DFT results

formula  case  functional  remark  result
β-Si3N4 (0001) facet functionalized with NH2 at 6.0/nm² and NH at 6.0/nm²  surface N atom (bonded to 2 H and Si, and to Al of the adsorbate; donating an H bond to N; level with the adsorbate-free surface's top heavy atom; one of 2 alike) beside the adsorbed product of the step N-H* + AlCl3 → N-AlCl2* + HCl, coverage = 0.67/nm2  HSE06 ΔSCF on r2SCAN+rVV10 geometries  its lab check passed, but had no case like this; the product may have lower forms  N 1s XPS binding energy referred to the vacuum level of the surface before adsorption and calibrated to a single measured peak 402.92 eV; N 1s binding energy shift relative to the substrate peak 2.49 eV
(101)-oriented α-cristobalite SiO2 with a single-silanol surface concentration of 4.9 × 10¹⁴ cm⁻²  N atom (in CHNO; bonded to H and C, and to Si of the surface) of reacted HNCO (turned into CH2NO2 (with OH from the slab, on Si)), coverage = 0.61/nm2  HSE06 ΔSCF on r2SCAN+rVV10 geometries  its lab check passed, but had no case like this; other products may be lower  N 1s XPS binding energy referred to the vacuum level of the surface before adsorption and calibrated to a single measured peak 405.37 eV
clean (-111)-oriented monoclinic HfO2 surface  N atom (bonded to 2 H and C, and to Hf of the surface; donating an H bond to O) of intact adsorbed aniline, coverage = 0.76/nm2  PBEsol ΔSCF on r2SCAN+rVV10 geometries  its lab check passed, but had no case like this  N 1s XPS binding energy referred to the vacuum level of the surface before adsorption and calibrated to a single measured peak 405.40 eV
Ru(0001) with one hcp-bound O atom per four top-layer Ru atoms (2×2 periodicity)  N atom (bonded to 2 C and Si) of intact adsorbed SiMe3(NEt2), coverage = 0.99/nm2  r2SCAN ΔSCF on r2SCAN+rVV10 geometries  its lab check passed, but had no case like this; the hole is probably overscreened in this small cell  binding energy of the N 1s photoemission line (zero at the Fermi level, calibrated using one measured line) 398.02 eV